First-principles data

Compound & Symmetry & System & Method & Result \\
\hline
Sc3SnO2 & P63/mmc & +2.25% shear strain between [0001] and [1-100] & MACE-MPA-0 (machine-learned potential) & energy relative to the unstrained cell 1.437 meV/atom; shear stress 1.319 GPa \\
NbW2Mo8 & C2/m & -1.6% biaxial strain parallel to (010) & SevenNet-0 (machine-learned potential) & energy relative to the unstrained cell 5.507 meV/atom; mean in-plane stress, positive in tension -3.387 GPa \\